First-principles data

When Ir5 Mo1 in Cmmm (at 16 GPa) is calculated with PET-OMat-S (machine-learned potential) (remark: without LO-TO splitting), the top optical phonon is 251 cm-1.